According to r²SCAN, an O atom (bonded to 2 In and 2 Zn; 3.79 Å from the defect) at interstitial H (charge -1; as a hydroxyl; nearest metals Zn at 2.4 Å, Ga at 2.4 Å, Ga at 2.8 Å, Ga at 3.4 Å and Ga at 3.6 Å) in non-crystalline InGaZnO₄ formed by cooling at 270 kelvin per picosecond (remark: not checked against measurements; a learned potential made the glass; metals trap two of the electrons, and in HSE06 such forms are almost never as stable as charge +1; includes a lasting rearrangement of the glass; without the cell's charged background, about 0.2 eV higher per unit of positive charge; with the core hole its sign may differ) has an initial-state O 1s binding-energy shift (relative to its element's mean in the defect-free film) of -0.01 eV and an initial-state O 1s binding-energy shift (relative to the same atom without the defect) of 0.20 eV.